Calculated properties

## elemental ruthenium in No. 194, randomly distributed Rh_Ru substitutional defects, 6.2 for every 100 atomic sites of the perfect crystal
GGA-PBEsol results
density of states at the Fermi level: 0.91 states/(eV atom)